Calculations on rhombohedral GaBPAs in R3m with optB88-vdW yield a calculated lowest direct band-gap energy E_dir of 1.088 eV.

With DFT-LDA, we obtain for orthorhombic TaCr2C in Cmmm an average DOS within approximately ±0.2 eV of the Fermi level of 0.936 states/eV per atom and an avg. Fermi velocity vF of 2.261 10⁵ m/s.